Simulation summary

At the PBEsol ΔSCF on r2SCAN+rVV10 geometries level, a surface Al atom (bonded to 4 O; 3.1 Å below the adsorbate-free surface's top heavy atom) beside reacted Mo(NMe2)4 (turned into C8H25MoN4 (with H from the slab, on O)) on am-Al2O3 with a surface OH concentration of 7.2 per nm² (coverage = 0.90/nm2) (remark: its lab check passed, but had no case like this; one small patch, and a learned potential made the glass; the surface is metastable, as it has a lower form; its calibration, in a metal, may not carry over; other products may be lower) shows a core-level Al 2p3/2 binding energy (from the vacuum level of the adsorbate-free surface, calibrated to one measured line) of 79.20 eV.
According to r2SCAN ΔSCF on r2SCAN+rVV10 geometries, a surface Al atom (bonded to 6 Ru and 4 Al, and to As of the adsorbate; level with the adsorbate-free surface's top heavy atom) beside reacted AsH3 (split into AsH (on Al and Ru) and 2 × H (on Ru)) on bare RuAl(110) surface (coverage = 1.00/nm2) (remark: its lab check passed, but had no case like this; its calibration, in a metal, may not carry over; other products may be lower) has a core-level Al 2p3/2 binding energy (from the Fermi level, calibrated to one measured line) of 72.04 eV.
According to PBEsol ΔSCF on r2SCAN+rVV10 geometries, a surface Al atom (bonded to 6 Ni and 4 Al, and to F of the adsorbate; 0.1 Å above the adsorbate-free surface's top heavy atom) beside reacted WF6 (split into F5W (on Al and Ni) and F (on Al)) on bare NiAl(110) surface (coverage = 1.08/nm2) (remark: its lab check passed, but had no case like this; its calibration, in a metal, may not carry over; other products may be lower) has a core-level Al 2p3/2 binding energy (from the Fermi level, calibrated to one measured line) of 72.86 eV.